DFT results

| compound | space group | case | method | remark | formation energy [eV] |
|---|---|---|---|---|---|
| As5 Ga1 In5 Sb1 | P3m1 | neutral vacant In site (site 1 of 5), pure-element reservoirs, 48-atom supercell | PBE+D3(BJ) | doubtful: it includes the strain energy of another functional's geometry | 2.19 |
| Cu3Sn | P63/mmc | neutral H interstitial, 24-atom cell, Cu-rich | r²SCAN+SOC | doubtful: it includes the strain energy of another functional's geometry | 0.91 |
| fcc Ir | - | neutral interstitial C atom, pure-element reservoirs, 27-atom supercell | DFT (r2SCAN) | doubtful | 2.87 |
| Al1 N5 Sc3 Y1 | R3m | neutral vacant Sc site (site 2 of 3), pure-element reservoirs, 30-atom supercell | DFT (PBE) | - | 8.95 |